Calculated properties

Compound & Space group & Functional & Result \\
\hline
yttrium mercury indium chloride (Y3HgInCl12) & Cm & r2SCAN+rVV10 & computed Kane parameter Ep for the transition across the lowest direct bandgap 0.01 eV \\
BaHgGeS4 & Ama2 & r2SCAN+rVV10 & cell volume per atom 26.5 Å^3/atom \\